{"compound": "Cr2B", "space_group": "I4/mcm", "system": "at 3 GPa", "measured": "Cr2B (tetragonal, I4/mcm) at ambient pressure: band gap 0 eV (metallic, no gap)", "method": "LDA", "calculated bandgap [eV]": 0.00}
{"compound": "BiAuCs2", "space_group": "No. 63", "system": "(001) plane strained biaxially by -1.5%", "method": "HSE06", "calculated bandgap [eV]": 1.31}
{"compound": "Ca2AuO2Cl", "space_group": "R-3m", "system": "-2% biaxial strain in the (0001) plane", "method": "MS0", "calculated bandgap [eV]": 3.16}
{"compound": "C9H7N5", "space_group": "P-1", "system": "at 4.5 GPa", "method": "GW (G₀W₀@r2SCAN)", "calculated bandgap [eV]": 5.71}
{"compound": "LaErLi2Si2", "space_group": "P-3m1", "system": "on the lattice of LaErCu2Si2", "method": "HISS", "calculated bandgap [eV]": 0.00}
{"compound": "Mg6Pb2Se4Te3S", "space_group": "No. 42", "system": "(001) plane strained biaxially by -2%", "method": "r2SCAN", "calculated bandgap [eV]": 1.58}
{"compound": "CO2", "space_group": "No. 60", "method": "r2SCAN+rVV10", "calculated bandgap [eV]": 7.18}
{"compound": "W2CoPt2Ni", "space_group": "P4mm", "system": "on the lattice of Fe2CoPt2Ni", "method": "HSE06", "calculated bandgap [eV]": 0.00}
{"compound": "Pb6Zn4Se2TeS7", "space_group": "Pm", "method": "PBEsol", "calculated bandgap [eV]": 0.67}
{"compound": "GaYH4F2", "space_group": "No. 139", "method": "HSE06", "calculated bandgap [eV]": 3.27}
{"compound": "Mg3CdS4", "space_group": "No. 25", "method": "HSE03", "calculated bandgap [eV]": 3.41}
{"compound": "CoFe6", "space_group": "No. 166", "system": "at a pressure of 3 GPa", "method": "HSEsol", "calculated bandgap [eV]": 0.00}
{"compound": "AgRbSiCl6", "space_group": "No. 149", "method": "GLLB-SC", "calculated bandgap [eV]": 5.73}
{"compound": "IrGe4", "space_group": "No. 152", "system": "(0001) plane strained biaxially by -4.5%", "method": "N12", "calculated bandgap [eV]": 0.00}
{"compound": "K3NaAg2SbBi", "space_group": "No. 6", "system": "ordered, space group Pm, 48% unlike pairs", "method": "HSE06", "remark": "doubtful: a label or description may not fit the structure that was computed", "calculated bandgap [eV]": 1.27}
{"compound": "AlNi12Si3", "space_group": "No. 123", "method": "HSE12", "calculated bandgap [eV]": 0.00}
{"compound": "Ta3VC3Si", "space_group": "No. 160", "system": "constrained to the ZrTa3C3Si lattice", "method": "r2SCAN", "calculated bandgap [eV]": 0.00}
{"compound": "HfSiO4", "space_group": "No. 65", "measured": "HfSiO4 (amorphous): band gap 6.0 eV", "method": "PBEsol", "calculated bandgap [eV]": 1.85}
{"compound": "SbMnSe5", "space_group": "No. 11", "method": "HSE06", "calculated bandgap [eV]": 0.00}
{"compound": "CaLaY2Te4", "space_group": "P2/m", "system": "+1.6% uniaxial strain along [001]", "method": "r2SCAN+SOC", "calculated bandgap [eV]": 0.00}
{"compound": "TiW3S6Se2", "space_group": "R-3m", "method": "PBEsol", "calculated bandgap [eV]": 0.00}
{"compound": "GaRuCl6", "space_group": "No. 148", "system": "(0001) plane strained biaxially by +1.5%", "method": "PBEsol+DMFT", "calculated bandgap [eV]": 0.29}
{"compound": "C4H12F4O2S2Sn2", "space_group": "No. 2", "method": "DD-r2SCANH", "calculated bandgap [eV]": 6.96}
{"compound": "Cu2B2S3Se", "space_group": "No. 1", "method": "HSE06", "calculated bandgap [eV]": 2.56}